Computed values

RbNaO (P4/nmm), (001) surface, Rb termination above O | r2SCAN (remark: The ionisation energy lies outside the usual range, so it may be wrong) | change in distance of the outermost Rb atoms from the slab midplane on relaxation 0.05 Å